Task: estimate the result of a mean-field microkinetic model on rev-vdW-DF2 (worse than guessing on published processes) for thermal atomic layer deposition of nickel on Ni(111) from bis(cyclopentadienyl)nickel and then H2 (doses: 10 Pa for 2 s then 100 Pa for 10 s, with 5 s purges) (remark: this model missed its lab check; the model has no sink for the precursor's carbon, so any that stays limits growth; the precursor may go on decomposing, so the real window may end far lower; the film may be impure).
Answer: lowest temperature of the ALD window (scanned from 50 to 400 °C) 275 °C

Task: estimate the result of a mean-field microkinetic model on rev-vdW-DF2 (worse than guessing on published processes) for thermal ALD of Ir on Ir(100) using Ir(CH2CHCH2)(CO)3 and H2 (doses: 10 Pa for 2 s then 100 Pa for 10 s, with 5 s purges) (remark: this model missed its lab check; the precursor already loosens a ligand as it lands; the model has no sink for the precursor's carbon, so any that stays limits growth; rests on which adsorbates are assumed to crowd each other; the precursor may go on decomposing, so the real window may end far lower; the film may be impure; the window has gaps).
Answer: lowest temperature of the ALD window (scanned from 50 to 400 °C) 50 °C

Q: What does a mean-field microkinetic model on r²SCAN+rVV10//rev-vdW-DF2 (worse than guessing on published processes) give for thermal atomic layer deposition of Pt on Pt(111) using Pt(CH3)2(CO)2, O2 and H2, pulsed in that order (doses: 10 Pa for 2 s then 100 Pa for 10 s then 100 Pa for 10 s, with 5 s purges) (remark: this model missed its lab check; the model has no sink for the precursor's carbon, so any that stays limits growth; saturation is unsure, as dense layers rebuild the surface)?
A: The lowest temperature of the ALD window (scanned from 50 to 400 °C) is 50 °C.

Q: What does a mean-field microkinetic model on r²SCAN+rVV10//rev-vdW-DF2 (worse than guessing on published processes) give for thermal ALD of Co on Co(0001) from Co(Me-amd)2, then H2O (doses: 10 Pa for 2 s then 100 Pa for 10 s, with 5 s purges, Me-amd: N,N'-dimethylacetamidinate) (remark: this model missed its lab check; the model has no sink for the precursor's carbon, so any that stays limits growth; the precursor may be bound too weakly, as this method favours another spin; saturation is unsure, as dense layers rebuild the surface)?
A: The lowest temperature of the ALD window (scanned from 50 to 400 °C) is 350 °C.

Q: What does a mean-field microkinetic model on rev-vdW-DF2 (worse than guessing on published processes) give for two-step thermal ALD of Rh on Rh(100), with a [RhCl(CO)2]2 dose followed by a H2O dose (doses: 10 Pa for 2 s then 100 Pa for 10 s, with 5 s purges) (remark: this model missed its lab check; the model has no sink for the precursor's carbon, so any that stays limits growth; saturation is unsure, as dense layers rebuild the surface; rests on which adsorbates are assumed to crowd each other)?
A: The lowest temperature of the ALD window (scanned from 50 to 400 °C) is 150 °C.

Q: What does a mean-field microkinetic model on r²SCAN+rVV10//rev-vdW-DF2 (worse than guessing on published processes) give for thermal atomic layer deposition of MoSi2 on the Si-terminated (10-11) surface of hexagonal MoSi2 using MoI4 followed by SiH4 (doses: 10 Pa for 2 s then 100 Pa for 10 s, with 5 s purges) (remark: this model missed its lab check; growth from the precursor alone may be false; saturation is unsure, as dense layers rebuild the surface; a dose's limit may be the assumed depth at some temperatures)?
A: The lowest temperature of the ALD window (scanned from 50 to 400 °C) is 225 °C and the highest temperature of the ALD window (scanned from 50 to 400 °C) is 225 °C.

Q: What does a mean-field microkinetic model on r²SCAN+rVV10//rev-vdW-DF2 (worse than guessing on published processes) give for thermal ALD of Mo on Mo(110) from Mo(CH2CHCHCH2)3, then HCOOH (doses: 10 Pa for 2 s then 100 Pa for 10 s, with 5 s purges) (remark: this model missed its lab check; the precursor already loosens a ligand as it lands; the model has no sink for the precursor's carbon, so any that stays limits growth; saturation is unsure, as dense layers rebuild the surface)?
A: The lowest temperature of the ALD window (scanned from 50 to 400 °C) is 400 °C.

Task: estimate the result of a mean-field microkinetic model on optB88-vdW//rev-vdW-DF2 (worse than guessing on published processes) for thermal ALD of Ru on Ru(10-11) from Ru(acac)2(CO)2, then O3 (doses: 10 Pa for 2 s then 100 Pa for 10 s, with 5 s purges, acac: acetylacetonate) (remark: this model missed its lab check; the precursor already loosens a ligand as it lands; the model has no sink for the precursor's carbon, so any that stays limits growth; saturation is unsure, as dense layers rebuild the surface).
Answer: lowest temperature of the ALD window (scanned from 50 to 400 °C) 150 °C

Task: estimate the result of a mean-field microkinetic model on rev-vdW-DF2 (worse than guessing on published processes) for thermal ALD of Cu on Cu(111) from Cu(hfac)(cod), then chd (doses: 10 Pa for 2 s then 100 Pa for 10 s, with 5 s purges, chd: 1,3-cyclohexadiene, cod: 1,5-cyclooctadiene, hfac: hexafluoroacetylacetonate) (remark: this model missed its lab check; the precursor already loosens a ligand as it lands; the model has no sink for the precursor's carbon, so any that stays limits growth; the precursor may go on decomposing, so the real window may end far lower; the film may be impure).
Answer: lowest temperature of the ALD window (scanned from 50 to 400 °C) 50 °C